## diamond cubic Si (Fd-3m), interstitial C next to interstitial C, charge -1, C2h symmetry, local vibrational mode: the 3rd highest of 5
r²SCAN results
harmonic frequency ω: 776 cm^-1
harmonic mode frequency ω (64-site supercell, Brillouin zone sampled at one point): 748 cm^-1
harmonic frequency with both ¹²C atoms of the defect replaced by ¹³C: 754 cm^-1
harmonic frequency with one ²⁸Si atom 1.79 Å from the defect's C replaced by ³⁰Si: 771 cm^-1

## hydroxylated monoclinic HfO2(001) slab carrying 7.6 bridging OH groups per square nanometer, band of the Si-O stretch of O bonded to two Hf and Si (mixed with the skeletal bend at Si bonded to three C and O; one mode per cell) at the reacting site after the step O-H* + SiMe3(NMe2) → O-SiMe3* + HNMe2, simulation cell of 1.1 nm²
r²SCAN+rVV10 results
remark: such values missed their lab check in r2SCAN+rVV10; the product may have lower forms
harmonic frequency ω: 892 cm^-1
harmonic vibrational frequency upon H-to-D isotopic substitution: 879 cm^-1

## quartz (SiO2) (P3221, no. 154), N_O-Na_i pair, charge +1, C1 symmetry, local vibrational mode: the highest of 2, an asymmetric Si-N-Si stretch, in a phonon gap
RPBE at r²SCAN's lattice results
remark: its lab check passed, but had no case like this
harmonic frequency ω: 988 cm^-1

## β-Si3N4(0001) with 6.0 NH2/nm² and 6.0 NH/nm², band of the symmetric N-H stretch of hydrogen-bonded NH2 bonded to Si (one mode per cell) at the reacting site before the step N-MoF5* + N2H4 → N-MoF4(NHNH2)* + HF (earlier: MoF6 binds at N-H and loses F as HF; one surface proton had also moved), simulation cell of 1.5 nm²
r²SCAN+rVV10 results
remark: such values missed their lab check in r2SCAN+rVV10
harmonic frequency ω: 3486 cm^-1
harmonic vibrational frequency upon H-to-D isotopic substitution: 2521 cm^-1

## otherwise H-covered 4H-SiC(11-20), band of the umbrella of SiH3 bonded to C (mixed with the bend of SiH bonded to three C; one mode per cell) at the reacting site after the step SiH4(g) → SiH3* + H* (at two bonded surface atoms (bare Si and bare C)), 1.1 nm² cell
r²SCAN+rVV10 results
remark: the product may have lower forms
harmonic frequency ω: 987 cm^-1
harmonic vibrational frequency upon H-to-D isotopic substitution: 718 cm^-1

## hydroxylated α-Al2O3(0001) surface with 15.3 bridging OH groups per nm², loss peak (mostly the O-H stretch of OH bonded to two Al; the higher in wavenumber of 2 such) in the infrared difference spectrum (after less before, reacting groups only, field normal to the surface, 20 cm-1 line width) of the step O-H* + SiH3(NSi2H6) → O-SiH3* + disilazane, simulation cell of 1.4 nm²
r²SCAN+rVV10 results
remark: such values missed their lab check in r2SCAN+rVV10; the product may have lower forms
harmonic frequency ω: 3865 cm^-1